r²SCAN predicts that In2 Sr3 Zn3 [Cmcm] has a formation energy of -0.37 eV per atom.

r²SCAN gives ordered BaAg₂Sn₁.₅Ge₀.₅ [P4̄m2] a formation energy of -0.36 eV per atom.

r²SCAN predicts that Co1 Cr4 Ga1 S8 [F4̄3m] has a formation energy of -0.97 eV per atom.

r²SCAN predicts that Pt1 Rh1 W2 [Pmm2] has a formation energy of -0.22 eV per atom.